Task: estimate the a learned potential (on structures that it relaxed and DFT didn't) result for CaFeSi2O6 in C2/c (ion: H, by: interstitial, directions: 1).
Answer: lowest barrier to long-range interstitial H migration from a machine-learned interatomic potential 0.221 eV

Q: What does a learned potential (on structures that it relaxed and DFT didn't) give for cubic RbPrB12 in Fm-3m (ion: H, by: interstitial, directions: 1)?
A: The lowest barrier to long-range interstitial H migration from a machine-learned interatomic potential is 0.62 eV.